V6AlGe [Pm-3], (321) surface; r2SCAN meta-GGA; specific surface energy 2.3 J/m2
(110) O6 Rh2 Te1 surface [P4₂/mnm, no. 136]; r²SCAN+U; specific surface energy 1.0 J/m2
(100) B1 Cu1 Hg2 S4 surface [I4̄, no. 82]; r2SCAN meta-GGA; specific surface energy 0.3 J/m2
(131) Ga1 S6 Y3 surface [Cmc2₁, no. 36]; r²SCAN+rVV10; specific surface energy 0.8 J/m2
coesite (SiO₂), (111) face; r2SCAN meta-GGA; specific surface energy 1.9 J/m2; vs measured: SiO2 (amorphous): mean surface energy = 0.259 J/m² (296 K, surface enthalpy, dried precipitated silica gel, heat of solution calorimetry)
(111) Cu1 Ge4 Hf2 surface [Cmcm, no. 63]; r2SCAN meta-GGA; specific surface energy 1.5 J/m2
(100) Na2 P1 Pd6 surface [Fm3̄m, no. 225]; r2SCAN meta-GGA; specific surface energy 1.3 J/m2
(111) CaBe2Ge2-type SrPd₂Sb₂ surface; r2SCAN meta-GGA; specific surface energy 0.7 J/m2
(101) Cs5 Te3 surface [I4/m, no. 87]; r2SCAN meta-GGA; specific surface energy 0.2 J/m2
(010) Bi1 Rh1 Sr1 surface [Pnma, no. 62]; r2SCAN meta-GGA; specific surface energy 0.7 J/m2
TaMn3 [P3m1], (11-20) surface; r2SCAN meta-GGA; specific surface energy 2.2 J/m2
(202̄1) In1 Zr3 surface [P6₃/mmc, no. 194]; r2SCAN meta-GGA; specific surface energy 1.6 J/m2